When an O atom (neighbours Zn at 1.92 Å (which has 4 O), Zn at 1.95 Å (4 O), Zn at 1.99 Å (4 O), Zn at 2.03 Å (4 O); 3.13 Å from the defect) at an O vacancy (charge +2; the missing O was bonded to 2 In and 2 Zn; nearest metals In at 2.2 Å, In at 2.4 Å, Zn at 2.7 Å, Zn at 2.9 Å and Zn at 3.1 Å) in amorphous phase of InGaZnO4 (270 K/ps quench) (1 eV broadening, energy scale calibrated to ZnO's measured peak) is calculated with r2SCAN with a full core hole (remark: not checked against measurements; a learned potential made the glass), the peak cross-section of the O K-edge absorption (1st of 2 peaks) is 1.52 Mb and the peak cross-section of the O K-edge absorption (2nd of 2 peaks) is 0.44 Mb.